First-principles data

| Formula | Symmetry | System | Method | Remark | CBM effective mass [m_e] | observed |
|---|---|---|---|---|---|---|
| ordered Sc0.5In0.5N | R-3m, no. 166 | - | LDA | - | 0.39 | - |
| sodium silver copper fluoride (NaAgCuF4) | Pc, no. 7 | +4.5% shear strain between [010] and [001] | PBEsol+U | doubtful | 2.58 | - |
| indium gallium oxide (InGaO3) | R-3, no. 148 | -0.8% biaxial strain in the (0001) plane | PBE+D3(BJ) | - | 0.18 | - |
| ordered CaMg0.5Zn1.5O3 | R3, no. 146 | -2% biaxial strain in the (0001) plane | PBE | - | 0.27 | - |
| ORb2S3Y2 | Pm, no. 6 | - | PBE | doubtful | 0.53 | - |
| yttrium indium aluminum oxide (YIn2AlO6) | R3, no. 146 | +1.6% uniaxial strain along [0001] | SCAN | - | 0.32 | - |
| potassium tantalum niobium oxide (K3Ta2NbO9) | P4/mmm, no. 123 | +2.25% shear strain between [100] and [001] | r2SCAN | - | 0.44 | - |
| Ge2Sc2Te5 | P-3m1 | - | LDA | - | 0.44 | - |
| C5Si3Ti2 | R3m, no. 160 | +1.2% biaxial strain in the (0001) plane | r2SCAN | doubtful | 0.76 | - |
| Pb6S5Se | P-6m2, no. 187 | - | PBE | - | 0.26 | - |
| MoO6Te | P4/mbm, no. 127 | - | PBE | - | 0.18 | - |
| Al3AsSb2 | P-4m2, no. 115 | +2.25% uniaxial strain along [001] | PBE | - | 0.10 | - |
| ordered MgS0.5Se0.5 | P4/mmm, no. 123 | - | LDA | - | 0.31 | - |
| Sr2AlTaO6 | P4/mmm | - | PBEsol | doubtful | 0.41 | - |
| KMgYN2 | P-4m2 | at 3 GPa | WC | - | 0.33 | - |
| lead tin titanium oxide (Pb2SnTiO6) | Amm2, no. 38 | - | PBE | - | 0.48 | - |
| La3Ge2N3O4 | I-4m2 | - | r2SCAN | doubtful: the result may have an error that comes from the set-up or the analysis | 0.44 | - |
| ordered Ge0.2Si0.8C | I-4, no. 82 | -1% uniaxial strain along [110] | PBE | - | 0.31 | - |
| HfLaNO2 | Pmma, no. 51 | on the lattice of LaTiNO2 | mBJ | - | 1.32 | - |
| ordered LiTa0.5Nb0.5O3 | C2, no. 5 | +1% biaxial strain in the (100) plane | PBEsol | - | 2.30 | - |
| ilmenite-type MnNiO3 | - | -2.4% biaxial strain in the (11-20) plane | PBE+U | - | 2.70 | - |
| Cd3SeTe2 | Imm2 | +1.5% biaxial strain in the (010) plane, other dimensions held | r2SCAN+rVV10 | - | 0.08 | - |
| gadolinium scandium oxide (GdScO3) | Pnma, no. 62 | -1.5% uniaxial strain along [100] | PBE | doubtful | 4.27 | - |
| ordered Sc0.375Ga0.25Al0.375N | P3m1, no. 156 | - | RPBE | - | 0.29 | - |
| ordered Sn0.75Ge0.25S2 | P2/m, no. 10 | - | rev-vdW-DF2 | doubtful | 0.56 | - |
| Cu2GaAlO4 | P-3m1 | - | PBE | - | 0.53 | - |
| Hf3ZrSe8 | - | sheet, +1.5% uniaxial strain along a shortest lattice vector | PBE | - | 0.34 | - |
| lithium thorium nitride (Li2ThN2) | P-3, no. 147 | at 6 GPa | mBJ | - | 1.64 | - |
| HfPtS4 | P2/m | -1.5% biaxial strain in the (100) plane | MS2 | - | 0.44 | - |
| B3 AlAs | - | - | PBE | - | 0.32 | electron mass = 0.35 m_e (density-of-states, approximate) |
| zinc-blende GaN | - | +2.25% uniaxial strain along [001] | PBE | - | 0.14 | unstrained GaN (zincblende, F-43m): electron mass = 0.15 m_e |
| strontium aluminum tin oxide (SrAl2SnO6) | R32, no. 155 | - | TPSS | - | 0.25 | - |